{"formula": "zinc-blende AlP", "sg": "F-43m", "case": "-0.5% biaxial strain in the (001) plane", "xc": "r²SCAN", "hole mass (harmonic mean over directions) [m_e]": 0.367, "energy relative to the unstrained cell [meV/atom]": 0.458, "mean in-plane stress, positive in tension [GPa]": -0.709}
{"formula": "Si4GeC3", "sg": "P-43m", "xc": "MS2", "volume [Å³ per atom]": 12.7}